Crystal  Space group  System  Functional  Result
Nb2CoAl4  Cm, monoclinic  spin polarization neglected  DFT-LDA  density of states within about 0.4 eV of the Fermi level 0.624 states/eV per atom
Ti7CoCu8  Pmm2, orthorhombic  uniaxial strain ε = -3% along [001]  GGA-PBEsol  density of states within about 0.4 eV of the Fermi level 0.692 states/eV per atom; energy relative to the unstrained cell 4.304 meV/atom; uniaxial stress, positive in tension -3.286 GPa